At the rev-vdW-DF2 level, NH3 adsorbed on Al-terminated D023-ZrAl3(110) (remark: this method missed its lab check) shows an adsorption energy (negative if bound) of -0.93 eV.

At the ωB97M-V//r²SCAN+rVV10 level, SiHCl₃ adsorbed on a free-standing hexagonal BN monolayer (adsorbed as the whole molecule, 0.74 per square nanometre) (remark: not checked against measurements) shows an adsorption energy (negative if bound) of -0.42 eV.

According to optB88-vdW//rev-vdW-DF2, an adsorbed Cl atom on the Si-terminated Mo₃Si(110) surface precovered with 3.0 CO/nm² (slab area 1.35 × 10⁻¹⁴ cm² per cell) (remark: the same calculation in rev-vdW-DF2 missed its lab check on clean surfaces) has an adsorption energy (negative if bound) of -3.35 eV and a change in adsorption energy from the clean surface (positive if weaker) of -0.04 eV.

At the r²SCAN+rVV10//rev-vdW-DF2 level, Si₂H₆ on Si-terminated tetragonal MoSi₂(112) with 2.4 (CH₃)₃CN nm⁻² preadsorbed (slab area 1.65 × 10⁻¹⁴ cm² per cell) (remark: the same calculation in rev-vdW-DF2 missed its lab check on clean surfaces) shows an adsorption energy (negative if bound) of -0.33 eV.

At the rev-vdW-DF2 level, Si₃H₈* on Si-terminated tetragonal WSi₂(112) with O* preadsorbed at 12.9 nm⁻² (slab area 1.24 × 10⁻¹⁴ cm² per cell) (remark: this method missed its lab check on clean surfaces; the surface itself rearranges; it may split as it lands; may include a further rebuilding of the surface) shows an adsorption energy (negative if bound) of -0.77 eV and a change in adsorption energy from the clean surface (positive if weaker) of -0.22 eV.

At the rev-vdW-DF2 level, TiF₄ adsorbed on F-precovered (15.0 nm⁻²) Al-terminated Al₃Ti(110) (slab area 1.4 × 10⁻¹⁴ cm² per cell) (remark: this method missed its lab check on clean surfaces; the surface itself rearranges; an adsorbed state may be short-lived; the layer has a lower arrangement that the search missed; may include a further rebuilding of the surface) shows an adsorption energy (negative if bound) of -0.32 eV.

According to HSE06-D3//r²SCAN+rVV10, SiH₂I₂ on a GaN(0001) slab with NH₂ on three out of four top Ga atoms and NH₃ on the others (adsorbed as the whole molecule, 0.95 per square nanometre) (remark: not checked against measurements; the slab has an unscreened polarization field) has an adsorption energy (negative if bound) of -0.60 eV.

At the rev-vdW-DF2 level, the CH(SiCl₃)CHCHCHCH ring adsorbed on the silicon-terminated (210) face of HfSi (axes ordered b < c < a) (remark: this method missed its lab check) shows an adsorption energy (negative if bound) of -1.16 eV and a formation energy (against HCl(g), SiH4(g), CH4(g) and H2(g)) of 2.28 eV.